Computed values

FeZrSbO6 (space group P21/c) was studied in r2SCAN meta-GGA, where its lowest optical phonon frequency equals 64 cm^-1.
Within r2SCAN+U, MgFeGe2O6 (space group C2/c) is found to have a lowest optical phonon frequency of 109 cm^-1.
Within r2SCAN+U, CaV₃O₈ (space group P2₁/m) is found to have a lowest optical phonon frequency of 49 cm^-1.
Within r2SCAN+rVV10, calcium gallate (space group P2₁) is found to have a lowest optical phonon frequency of 76 cm^-1, a highest Γ-point phonon frequency including LO–TO splitting of 805 cm^-1, a summed width of the hyperbolic frequency windows of 427 cm^-1 and a frequency of the softest polar mode of 76 cm^-1.
Within r2SCAN+rVV10, Tl₂MnSnTe₄ (space group I4̄2m) is found to have a lowest optical phonon frequency of 25 cm^-1.
Within r2SCAN+U+rVV10, Mg2NiWO6 (space group R3) is found to have a lowest optical phonon frequency of 183 cm^-1.
monoclinic ferric phosphate (space group P2₁/c) was studied in r2SCAN+U, where its lowest optical phonon frequency equals 91 cm^-1.
Within r2SCAN+U, YCr(BO₃)₂ (space group R3̄) is found to have a lowest optical phonon frequency of 144 cm^-1.
β-FeMoO4 (space group C2/m) was studied in r2SCAN+U, where its lowest optical phonon frequency equals -42 cm^-1.
Within r2SCAN+U, Li₂MnTi₃O₈ (space group P31c) is found to have a lowest optical phonon frequency of 72 cm^-1.
Sr₂V₃O₉ (space group Cc) was studied in r2SCAN+U, where its lowest optical phonon frequency equals 36 cm^-1.
La₃Mo₂O₁₀ (space group P1) was studied in r2SCAN+U, where its lowest optical phonon frequency equals 87 cm^-1.
Within r2SCAN+rVV10, CaBi2Te4 (space group R-3m) is found to have a lowest optical phonon frequency of 27 cm^-1 and a highest Γ-point phonon frequency including LO–TO splitting of 220 cm^-1.
perovskite dysprosium orthogallate was studied in r2SCAN+rVV10, where its lowest optical phonon frequency equals 89 cm^-1, its highest Γ-point phonon frequency including LO–TO splitting equals 681 cm^-1, its summed width of the hyperbolic frequency windows equals 287 cm^-1 and its frequency of the softest polar mode equals 171 cm^-1.
Mg₈Mn₃O₁₁ (space group R3̄m) was studied in r2SCAN+U, where its lowest optical phonon frequency equals 58 cm^-1.
NaCeMo2O8 (space group I-4) was studied in r2SCAN+U, where its lowest optical phonon frequency equals 99 cm^-1.
In₃MoO₇ (space group P2₁) was studied in r2SCAN+U, where its lowest optical phonon frequency equals 50 cm^-1.
double perovskite Ba2NiMoO6 (space group Fm-3m) was studied in r2SCAN+U, where its lowest optical phonon frequency equals 123 cm^-1.
Within r2SCAN+U+rVV10, Sr₂CoO₃ (space group Immm) is found to have a lowest optical phonon frequency of -60 cm^-1.
Fe₅(PO₄)₄ (space group P1̄) was studied in r2SCAN+U, where its lowest optical phonon frequency equals 84 cm^-1.
zircon gadolinium vanadate was studied in r2SCAN+U, where its lowest optical phonon frequency equals 88 cm^-1.
Li₈Fe₄O₁₁ (space group P1) was studied in r2SCAN+U+rVV10, where its lowest optical phonon frequency equals 121 cm^-1.
CuMo₂O₇ (space group P2/c) was studied in r2SCAN+U, where its lowest optical phonon frequency equals 31 cm^-1.
ScInS3 (space group I41/amd) was studied in r2SCAN+rVV10, where its lowest optical phonon frequency equals 41 cm^-1 and its highest Γ-point phonon frequency including LO–TO splitting equals 392 cm^-1.